{"formula": "(2×1)-reconstructed Si(100) surface with one H per dimer atom, of which 5.1 per nm² are then replaced with Cl", "case": "recoil ejection of SiCl from the surface, kick along the outward normal to the group SiCl as a whole, which has 3 Si-Si bonds to the surface and whose Si lies 1.93 Å below the highest atom, 1.18 nm² cell at 0 K, one trajectory after a recoil of 9.554 eV", "xc": "r²SCAN molecular dynamics", "surface-normal KE of SiCl at 9.71 fs [eV]": 8.58, "surface-normal KE of SiCl at 20.17 fs [eV]": 6.46, "surface-normal KE of SiCl at 33.78 fs [eV]": 3.98, "surface-normal KE of SiCl at 49.14 fs [eV]": 2.61, "surface-normal KE of SiCl at 68.94 fs [eV]": 1.78, "surface-normal KE of SiCl at 93.14 fs [eV]": 1.12}
{"formula": "gas-phase ion-pair formation e⁻ + Ta(NEt)Cl3 → TaCl3⁻ + NEt⁺ (rearranged) + e⁻", "xc": "B2GP-PLYP-D3(BJ)//ωB97X-D3(BJ)", "remark": "not checked against measurements; a ground state's spin is unsure", "reaction threshold energy from thermochemistry at 0 K [eV]": 12.15}
{"formula": "the aqueous equilibrium [In(H2O)6]³⁺ + H2PO4⁻ ⇌ [In(H2PO4)(H2O)5]²⁺ + H2O", "case": "ligand, in any protonation state: phosphate", "xc": "ωB97M-V/SMD//B3LYP-D4 with 12 explicit outer waters plus a DLPNO-CCSD(T) correction found without them", "remark": "the same calculation in ωB97M-V/SMD missed its lab check; the method's mean absolute error on like measurements is 2.3 log units", "log K for binding at 25 °C": 2.5}
{"formula": "gas-phase reaction Ta(NtBu)(NEtMe)3 + HF → Ta(NtBu)F(NEtMe)2 + HNEtMe", "xc": "transition-state theory on ωB97M(2)//PBE0-D3(BJ)", "remark": "not checked against measurements; the reactants first form a complex; the barrier from the reactants' complex may be much higher", "lg(k′/s⁻¹) at 200 °C and 100 Pa coreactant partial pressure, pseudo-first-order": 5.5, "lg(k′/s⁻¹) at 300 °C and 100 Pa coreactant partial pressure, pseudo-first-order": 4.9, "lg(k′/s⁻¹) at 400 °C and 100 Pa coreactant partial pressure, pseudo-first-order": 4.5}
{"formula": "Ti_Sc substitutional defect at the Σ3 (112)[1-10] symmetric tilt GB in Al3Sc (L1_2)", "case": "one solute atom per 1.64 nm²", "xc": "RPBE", "remark": "not checked against measurements", "segregation energy at the most stable site, relative to a substitutional site in bulk Al3Sc (negative = favorable segregation) [eV]": -0.41}
{"formula": "a 4-atom Mo cluster on monolayer MoS2", "case": "unreacted with the surface", "xc": "DFT-PBEsol", "remark": "the same calculation in r2SCAN+rVV10 missed its lab check; rests on an intact structure that is metastable against reacting with the surface; the flat form isn't level", "energy of the heaped or upright form less the flat-lying form [eV]": -0.76}
{"formula": "amorphous InGaZnO4 (cooled at 270 K/ps)", "case": "O atom (bonded to 1 Ga and 2 Zn; to 1 Ga and 3 Zn without the defect; 3.06 Å from the defect) at interstitial H (charge -1; as H on metal; nearest metals Zn at 1.6 Å, In at 2.1 Å, Ga at 2.3 Å, Ga at 2.9 Å and Ga at 3.0 Å)", "xc": "LAK on r²SCAN geometries", "remark": "such values missed their lab check; a learned potential made the glass; usually not the lowest form at this charge", "¹⁷O quadrupole coupling constant (C_Q) [MHz]": 4.99}
{"formula": "N on O's site in amorphous Ga-Zn oxide (Ga:Zn = 2:1)", "case": "at an O site originally bonded to Ga at 1.85 Å, Ga at 1.90 Å, Ga at 1.90 Å", "xc": "HSE06 (relaxed in HSE06)", "remark": "a learned potential made the glass; not checked against measurements, and a related check on crystals missed; one site in one model", "energy of reaction of ½N2 with the oxygen vacancy of charge 0 to give a filled site of charge -1 (Fermi level at the bottom of the conduction band, negative if energetically favourable) [eV]": -0.75, "energy of reaction of ½N2 with the oxygen vacancy of charge +2 to give a filled site of charge -1 (Fermi level at the bottom of the conduction band, negative if energetically favourable) [eV]": -2.31}
{"formula": "hexagonal TaN (tantalum nitride)", "sg": "P-6m2, #187", "case": "WC-type structure, in biaxial tension in (11-20), equal strains in the plane, free along its normal", "xc": "DFT (r2SCAN)", "Ta-N bond length (most elongated bond) under a biaxial strain of 0% [Å]": 2.226, "Ta-N bond length (most elongated bond) under a biaxial strain of 0.8% [Å]": 2.242, "Ta-N bond length (most elongated bond) under a biaxial strain of 2% [Å]": 2.270, "Ta-N bond length (most elongated bond) under a biaxial strain of 4% [Å]": 2.321, "Ta-N bond length (most elongated bond) under a biaxial strain of 6% [Å]": 2.378, "Ta-N bond length (most elongated bond) under a biaxial strain of 8% [Å]": 2.449}
{"formula": "clean TiN (100) facet", "case": "reaction [C4H9S]* + Mo(C6H6)2 → [C4H9S]Mo(C6H6)* + C6H6 at a full inhibitor layer of butanethiol (bound by BuSH → C4H9S* + ½ H2; 5.6 per nm²), 1.78 nm² cell", "xc": "rev-vdW-DF2//r²SCAN+rVV10", "remark": "not checked against measurements; from a constrained structure, not a true saddle; its electronic state is in doubt; the reference layer relaxed to a lower form", "activation energy from the adsorbed state [eV]": 6.02}
{"formula": "amorphous In-Ga-Zn-O (In:Ga:Zn = 2:2:1)", "case": "In atom (neighbours O at 2.11, 2.12, 2.16, 2.19, 2.23 and 2.34 Å; nearest metal Ga at 3.03 Å), defect-free, quenched sample 7", "xc": "DFT (r2SCAN)", "remark": "not checked against measurements; a learned potential made the glass", "initial-state contribution to the In 1s binding energy shift from the average over In atoms in the defect-free film [eV]": -0.18}
{"formula": "clean W(110)", "case": "surface W atom (bonded to 10 W, and to 2 C and Ru of the adsorbate; 0.1 Å below the adsorbate-free surface's top heavy atom) beside reacted tricarbonyl(1,3-cyclohexadiene)ruthenium (split into C8H8O2Ru (on W) and CO (on W)), coverage 0.88 per nm²", "xc": "RPBE ΔSCF on r²SCAN+rVV10 geometries", "remark": "its lab check passed, but had no case like this; other products may be lower", "W 4f7/2 BE (vs. EF, one-point calibration to experiment) [eV]": 31.17, "ΔBE(W 4f7/2) vs. the substrate peak [eV]": -0.22}